Simulation summary

According to DFT-PBEsol, a vanadium atom occupying an indium lattice site in zincblende indium(III) arsenide (#216) (charge q = 0, 2S = 2) has a V–As interatomic distance (4 closest As neighbours) of 2.46 Å.